## single-layer α-In2Se3-structured AlInTe3 with atomic planes Te/Al/Te/In/Te from the bottom up, top-tetrahedral reversed form strained to the lattice of the bottom-tetrahedral polar form
r2SCAN+rVV10 results
remark: not checked against measurements
energy measured from that of the polar configuration: 71.00 meV per 5-atom cell
step in the planar-averaged electrostatic potential, upper vacuum minus lower: 1.179 V